DFT results

Q: What does DFT (PBEsol) give for HfSnO4 (Pm) (remark: doubtful: the cells may differ in a second way, such as a distortion that only some of them made, so their differences needn't come from the stated change)?
A: The bulk modulus B0 is 144 GPa.

Task: estimate the DFT (r2SCAN) result for Fe7Pt (Pmmm).
Answer: bulk modulus B0 191 GPa

Task: estimate the hybrid DFT (HSE06) result for PtAg2Sn4 (C2/m).
Answer: bulk modulus B0 77 GPa

Q: What does r2SCAN+D3(BJ) give for Zr3Se2Te4 (P-3m1)?
A: The bulk modulus B0 is 29 GPa.

Q: What does Stillinger-Weber (force field) give for CdHg4Se2Te3 (I-4m2)?
A: The bulk modulus B0 is 46 GPa.

Experiment gives GeS (alpha-SnS type, Pnma) at ambient pressure a bulk modulus of 40.7 GPa.
Q: What does r2SCAN+rVV10 give for rock-salt germanium(II) sulfide (P = 2 GPa) (remark: doubtful)?
A: The bulk modulus B0 is 85 GPa.

Q: What does DFT (r2SCAN) give for KIrS2 (P-3m1)?
A: The bulk modulus B0 is 79 GPa.

Task: estimate the PET-OMat-S (machine-learned potential) result for Bi2SbS4 (Imma).
Answer: bulk modulus B0 47 GPa

Q: What does DFT (r2SCAN) give for ZrCu4Cd (F-43m) (lattice fixed to that of ZrCu4Zn)?
A: The bulk modulus B0 is 182 GPa.

Q: What does HSE06+D3(BJ) give for C23H11F5Se2S2 (P-1)?
A: The bulk modulus B0 is 9 GPa.

Task: estimate the DFT (r2SCAN) result for RhPdIn2 (P4/mmm) (initial space group P4/mmm, form 2).
Answer: bulk modulus B0 150 GPa

Task: estimate the PET-OMAD-S (machine-learned potential) result for Sc5SeS4 (Immm).
Answer: bulk modulus B0 99 GPa

Task: estimate the DFT (PBEsol) result for Mg3Y4Fe2 (P2/m).
Answer: bulk modulus B0 48 GPa

Task: estimate the MACE-MPA-0 (machine-learned potential) result for CrPd2Cu6 (C2/m).
Answer: bulk modulus B0 136 GPa

Task: estimate the SevenNet-l3i5 (machine-learned potential) result for MoNiB2 (Pnma) (remark: doubtful: it relaxed to a cell whose proportions differ from the given one's by over 8%).
Answer: bulk modulus B0 302 GPa

Q: What does DFT (r2SCAN) give for InAl3PSb3 (Pmm2)?
A: The bulk modulus B0 is 59 GPa.

Task: estimate the BEEF-vdW result for BaSrHgSn (F-43m).
Answer: bulk modulus B0 26 GPa

Q: What does DFT (r2SCAN) give for HfZr2Pt4Ge4 (Immm)?
A: The bulk modulus B0 is 181 GPa.

Task: estimate the PET-OMat-S (machine-learned potential) result for Pd5Si3 (Cmmm).
Answer: bulk modulus B0 142 GPa

Task: estimate the MACE-MPA-0 (machine-learned potential) result for MnMoPtNi (Pmmm).
Answer: bulk modulus B0 204 GPa

Task: estimate the SevenNet-l3i5 (machine-learned potential) result for Pt2Ni9Ge (I4/mmm) (ordered I4/mmm structure with 67% unlike-atom pairs).
Answer: bulk modulus B0 206 GPa

Task: estimate the MACE-MPA-0 (machine-learned potential) result for U2CoC2 (I4/mmm).
Answer: bulk modulus B0 150 GPa

Q: What does PET-MAD-S 1.6 (machine-learned potential) give for Y2AsSb (P-6m2)?
A: The bulk modulus B0 is 66 GPa.

Task: estimate the PET-OMat-S (machine-learned potential) result for WRh7 (Fm-3m).
Answer: bulk modulus B0 258 GPa

Q: What does SevenNet-l3i5 (machine-learned potential) give for Cr4TiSe8 (P-3m1)?
A: The bulk modulus B0 is 48 GPa.

Q: What does PET-OMat-S (machine-learned potential) give for AgZnBi (C2/m)?
A: The bulk modulus B0 is 54 GPa.

Task: estimate the DFT (PBEsol) result for Hf3Ga3Al2 (Pmmm) (lattice fixed to that of Ti3Ga3Al2).
Answer: bulk modulus B0 184 GPa

Task: estimate the DFT (PBEsol) result for Ti2MnIr2NiAl2 (P-4m2).
Answer: bulk modulus B0 221 GPa

Task: estimate the DFT-LDA result for ScNbO4 (Cmmm).
Answer: bulk modulus B0 220 GPa

Task: estimate the PET-MAD-S 1.6 (machine-learned potential) result for Zr2Ge (P4/nmm).
Answer: bulk modulus B0 106 GPa

Q: What does DFT (r2SCAN) give for Hg2Mg4SeTe5 (P3m1)?
A: The bulk modulus B0 is 40 GPa.

Task: estimate the DFT (PBEsol) result for AlScGe2O7 (C2).
Answer: bulk modulus B0 154 GPa